Simulation summary

At the derived from AMSET without the carriers' screening of phonons (r²SCAN's bands fitted to HSE06's, with spin-orbit coupling), and from the phonons' Boltzmann equation (r²SCAN) level, brownmillerite Sr2In2O5 [Ima2] shows an n-type zT_max at 600 K with κ_lat extrapolated from 300 K of 0.066.

At the derived from AMSET without the carriers' screening of phonons (r²SCAN's bands fitted to HSE06's, with spin-orbit coupling), and from the phonons' Boltzmann equation (r²SCAN) level, Na₂AgP [Cmcm, orthorhombic] shows an n-type zT_max at 600 K with κ_lat extrapolated from 300 K of 0.54.